DFT results

r²SCAN, of the electrons alone, at long wavelengths run on triclinic Nb14ZnLi12O42 in P1, #1 finished: birefringence = 0.056, refractive index = 2.224